Crystal	Space group	System	Theory	Remark	Result
Sc3InGaN5	I4mm	-1% uniaxial strain along [001]	SevenNet-0 (machine-learned potential)	-	strain-induced change in total energy 0.990 meV atom⁻¹; uniaxial normal stress (compression negative) -2.761 GPa
Ga3AlP4	Cm	+3% biaxial strain in the (001) plane	MACE-MPA-0 (machine-learned potential)	-	strain-induced change in total energy 16.85 meV atom⁻¹; direction-averaged in-plane stress σip (positive for tension) 4.176 GPa
ordered In0.5Al0.5P	P-4m2	+1% uniaxial strain along [001]	GFN1-xTB (tight binding)	-	strain-induced change in total energy 0.379 meV atom⁻¹; uniaxial normal stress (compression negative) 0.511 GPa
hexagonal-diamond germanium	P63/mmc	+1.5% shear strain between [1-100] and [0001]	PBEsol+SOC	-	strain-induced change in total energy 0.596 meV atom⁻¹; shear stress τ 0.550 GPa
C (carbon)	Fd-3m	+3% biaxial strain in the (001) plane	DFT-PBEsol	-	strain-induced change in total energy 34.84 meV atom⁻¹; direction-averaged in-plane stress σip (positive for tension) 31.52 GPa
Ta2Mo4CN5	P3m1	+1% biaxial strain in the (0001) plane	MACE-MPA-0 (machine-learned potential)	-	strain-induced change in total energy 3.845 meV atom⁻¹; direction-averaged in-plane stress σip (positive for tension) 5.736 GPa
Ru3HgC	Pm-3m	-1% uniaxial strain along [110]	PET-OMat-S (machine-learned potential)	-	strain-induced change in total energy 1.221 meV atom⁻¹; uniaxial normal stress (compression negative) -2.825 GPa
HfWO5	C2	+3.6% biaxial strain in the (100) plane	DFT-PBEsol	doubtful: two programs disagree under PBEsol	strain-induced change in total energy 23.62 meV atom⁻¹
Ba2MnVO6	Pmm2	+3% biaxial strain in the (001) plane	CHGNet 0.3.0 (machine-learned potential)	-	strain-induced change in total energy 10.36 meV atom⁻¹; direction-averaged in-plane stress σip (positive for tension) 4.009 GPa
BaPbZr2O6	Pmm2	+1.5% biaxial strain in the (001) plane	SevenNet-0 (machine-learned potential)	-	strain-induced change in total energy 5.181 meV atom⁻¹; direction-averaged in-plane stress σip (positive for tension) 3.555 GPa
Cd5S2Se2Te	I-4m2	+1.5% biaxial strain in the (100) plane, other dimensions held	DFT (LDA)	-	strain-induced change in total energy 4.985 meV atom⁻¹; direction-averaged in-plane stress σip (positive for tension) 1.894 GPa
YSc2In2N5	R3m	+1.5% uniaxial strain along [1-100]	DFT-PBE	-	strain-induced change in total energy 2.234 meV atom⁻¹; uniaxial normal stress (compression negative) 3.985 GPa
SrTiO3 (strontium titanate)	Imma	-0.5% uniaxial strain along [100]	RPBE	-	strain-induced change in total energy 0.276 meV atom⁻¹; uniaxial normal stress (compression negative) -1.416 GPa
ordered Ge1.5Si1.5N4	R3	+1.5% uniaxial strain along [0001]	DFT-PBEsol	-	strain-induced change in total energy 2.915 meV atom⁻¹; uniaxial normal stress (compression negative) 6.140 GPa
Pb4SSeTe2	Pmm2	-0.8% biaxial strain in the (001) plane	PET-MAD-S 1.6 (machine-learned potential)	-	strain-induced change in total energy 0.992 meV atom⁻¹; direction-averaged in-plane stress σip (positive for tension) -0.622 GPa
Ca2H3PO6	P-62m	+1.2% uniaxial strain along [0001]	DFT-r2SCAN	-	strain-induced change in total energy 0.489 meV atom⁻¹; uniaxial normal stress (compression negative) 1.244 GPa
CsK2	P63/mmc	-1% biaxial strain in the (0001) plane	MACE-MPA-0 (machine-learned potential)	-	strain-induced change in total energy 0.509 meV atom⁻¹; direction-averaged in-plane stress σip (positive for tension) -0.093 GPa
ordered Hf0.25Ti0.75Si	Pmmm	+3% biaxial strain in the (010) plane	DFT-PBE	-	strain-induced change in total energy 14.45 meV atom⁻¹; direction-averaged in-plane stress σip (positive for tension) 3.980 GPa
B2 PtAl	Pm-3m	+0.75% biaxial strain in the (001) plane	PET-OMAD-S (machine-learned potential)	-	strain-induced change in total energy -0.504 meV atom⁻¹; direction-averaged in-plane stress σip (positive for tension) -0.986 GPa
YScNb2O8	P1	-1.5% uniaxial strain along [010], other dimensions held	MACE-MPA-0 (machine-learned potential)	-	strain-induced change in total energy 2.271 meV atom⁻¹; uniaxial normal stress (compression negative) -4.067 GPa
ordered Ba0.5Ca0.5F2	R-3m	-0.75% biaxial strain in the (11-20) plane	DFT-PBE	-	strain-induced change in total energy 0.537 meV atom⁻¹; direction-averaged in-plane stress σip (positive for tension) -0.656 GPa
KNaAl2Te4	I422	-3% uniaxial strain along [001]	vdW-DF-cx	-	strain-induced change in total energy 5.663 meV atom⁻¹; uniaxial normal stress (compression negative) -2.032 GPa
AlBNP	P3m1	+1% biaxial strain in the (0001) plane	PET-OMat-S (machine-learned potential)	-	strain-induced change in total energy 2.874 meV atom⁻¹; direction-averaged in-plane stress σip (positive for tension) 3.829 GPa
RuCoIrPtSi8	Pmm2	-1.2% biaxial strain in the (001) plane	PET-OMat-S (machine-learned potential)	-	strain-induced change in total energy 2.689 meV atom⁻¹; direction-averaged in-plane stress σip (positive for tension) -2.352 GPa